Simulation summary

We ran PBEsol on the (11-20) facet of BiIn2P (No. 160) (6.6 Å slab) and found that its E_vac − E_CBM is 4.5 eV.